Calculated properties

RbLiRhF6 (space group P312, no. 149) | HLE16 | maximum site-projected spin moment: 0.713 μ_B
pyrite-type RuS2, Cl(S), 1 in 16 | r²SCAN | maximum site-projected spin moment: 0.311 μ_B
MnNiF6 (space group R-3, no. 148), (11-20) surface, 12.4 Å film | r²SCAN+rVV10 | maximum site-projected spin moment: 2.832 μ_B
3R-CuAlO2, Ta(Cu), 25% Ta | r²SCAN (remark: doubtful) | maximum site-projected spin moment: 0.560 μ_B
VSe2, sheet | HLE16 | maximum site-projected spin moment: 2.090 μ_B
LuFeNO (space group P4/mmm, no. 123), (110) surface, 4.6 Å film | HSE06 | maximum site-projected spin moment: 3.591 μ_B
K2FeGeTe4 (space group I-42m, no. 121) | r²SCAN | maximum site-projected spin moment: 3.513 μ_B
KCrSeTe (space group R3m, no. 160) | HSE06 | maximum site-projected spin moment: 3.344 μ_B
K3CrH6 (space group Fm-3m), (110) surface, 11.9 Å film | BLYP | maximum site-projected spin moment: 2.667 μ_B
PdCr2Te4 (space group I41/amd, no. 141) | HSE12s | maximum site-projected spin moment: 3.413 μ_B
Ca2LaRuO6 (space group Pc, no. 7) | AM05 (remark: not the ground state) | maximum site-projected spin moment: 1.868 μ_B
V4O2HF7 (space group P1, no. 1) | vdW-DF2 | maximum site-projected spin moment: 1.954 μ_B